Calculated properties

- Li4NiWO6 [C2]: r2SCAN+U site moments (Ni) 1.67 μB
- Zr4Co2In5 [P2/m]: r2SCAN meta-GGA mean Bader basin volume (Zr) 15.9 Å³, mean Bader basin volume (Co) 17.1 Å³, mean Bader basin volume (In) 25.1 Å³
- Zr4SnN2S [P-6m2]: r2SCAN meta-GGA field gradient Vzz (Sn) -27.2 ×10²¹ V/m², field gradient's asymmetry (Sn) 0.00, field gradient Vzz (N) 0.10 ×10²¹ V/m², field gradient's asymmetry (N) 0.00, quadrupole coupling size (N) 0.050 MHz, highest NQR line (N) 0.038 MHz
- SrPbBr2F2 [P4mm]: r2SCAN meta-GGA field gradient Vzz (F) 1.75 ×10²¹ V/m², field gradient's asymmetry (F) 0.69
- Ho3Pt2Ga9 [Immm]: r2SCAN meta-GGA interband ε2 (0.5 eV) 34, interband ε2 (0.75 eV) 28, interband ε2 (1 eV) 33, interband ε2 (1.25 eV) 32, interband ε2 (1.5 eV) 29, interband ε2 (2 eV) 24
- NaZn(SO4)F [C2/c]: r2SCAN meta-GGA elastic constant (C11) 103 GPa, elastic constant (C12) 42.9 GPa, elastic constant (C13) 39.5 GPa, elastic constant (C22) 171 GPa, elastic constant (C23) 54.1 GPa, elastic constant (C33) 110 GPa
- Ca8AuBi5 [I-4]: r2SCAN+rVV10 mean Bader basin volume (Ca) 15.8 Å³, mean Bader basin volume (Au) 43.7 Å³, mean Bader basin volume (Bi) 52.7 Å³
- C8H3Cl2CuNO4 [P21/c]: r2SCAN+rVV10 volume 12.8 Å³/atom
- La2W2N5 [P4/mmm]: r2SCAN meta-GGA colour CIELAB (L*) 67, colour CIELAB (a*) -4, colour CIELAB (b*) 2, colour CIELAB (C*) 5
- YPtZn [Cmcm]: r2SCAN meta-GGA bulk modulus 114 GPa
- tetragonal Cs2AgF4: r2SCAN meta-GGA electrons per atom (filled shells, Cs 5p) 5.9, band centre from the Fermi level (filled shells, Cs 5p) -7.02 eV, electrons per atom (filled shells, Ag 4d) 9.4, band centre from the Fermi level (filled shells, Ag 4d) -2.98 eV, electrons per atom (filled shells, F 2p) 5.7, band centre from the Fermi level (filled shells, F 2p) -3.28 eV
- Li3Tl3VCl8 [R-3m]: HSE06 hybrid DFT computed band gap 1.66 eV
- SrPdSb [I41md]: r2SCAN+rVV10 volume 26.7 Å³/atom
- TlBiHg2Br4 [Cm]: r2SCAN+rVV10 energy of formation -0.57 eV/atom
- Sr2NiPt4Ga3 [P-4m2]: r2SCAN meta-GGA electrons per atom (filled shells, Ga 4p) 2.3, band centre from the Fermi level (filled shells, Ga 4p) -3.44 eV
- La2InO2 [I4/mmm]: HSE06 hybrid DFT computed least direct gap 0.18 eV